First-principles data

r2SCAN gives an In atom (bonded to 5 O; 2.32 Å from the defect) at an O vacancy (charge +2; the missing O was bonded to 2 In and 1 Zn; nearest metals In at 2.1 Å, Zn at 2.2 Å, In at 2.3 Å, Zn at 2.6 Å and Zn at 3.2 Å) in non-crystalline In-Zn oxide of metal composition In:Zn = 1:2 (remark: such values missed their lab check, which had only other elements; a learned potential made the glass) an indium-115 quadrupolar coupling C_Q of -305 MHz and an asymmetry parameter of the nuclear quadrupole interaction of 0.04.